Formula	Space group	Functional	Enthalpy of formation [eV atom⁻¹]	measured
rhombohedral KTaF6	R-3	r2SCAN0	-3.58	-
orthorhombic BiTaO4	Cmc2_1	r2SCANh	-2.40	-
HgCdO2	C2/m	HSE06+D3	-0.70	-
Ta2RePd	P4/mmm	PBE	-0.23	-
rhombohedral TlOCl	R-3m	rev-vdW-DF2	-0.77	-
cubic NaFeO3	Fd-3m	PBE	-1.23	-
α-MgCl2	R-3m	r2SCAN+rVV10	-2.23	formation enthalpy -641.3 kJ/mol (hexagonal, 298 K)
triclinic Tm2S3	P-1	r2SCAN	-2.37	-
CsCl-type TlI	Pm-3m	HSE06+D3	-0.67	TlI (Cmcm): formation enthalpy -29.7 kcal/mol, or -0.644 eV/atom (298 K)
monoclinic CsAuSe3	C2/c	r2SCAN+rVV10	-0.57	-
triclinic La2O2(OH)F	P1	r2SCAN+rVV10	-3.38	-
orthorhombic Gd6MgCoCu	Immm	r2SCAN	-0.06	-
tetragonal La2AgO4	I4/mmm	r2SCAN	-2.73	-
triclinic Lu3Hf4Nb3O20	P-1	r2SCANh	-3.59	-
monoclinic (C4H8Se2)(C2I2)	C2/m	r2SCAN+D4	0.18	-
HfWC2	R-3m	r2SCAN	-0.50	-
LiBi2SbO6	R3	r2SCAN+rVV10	-1.61	-
trigonal Na3Al5O9	P-3m1	r2SCAN	-2.86	-
monoclinic Cs3Ta2Te6	Cm	r2SCAN	-0.83	-
orthorhombic ordered K0.75Li1.25In	I222	r2SCAN	-0.21	-
Cs4MgCdSe4	I222	r2SCAN+rVV10	-1.36	-
orthorhombic Sr2Fe3O3Se2	Pbam	r2SCAN	-1.71	-
hexagonal Na3B4N5	P-6	r2SCAN	-0.91	-
YbVO4	F-43m	LDA	-2.74	-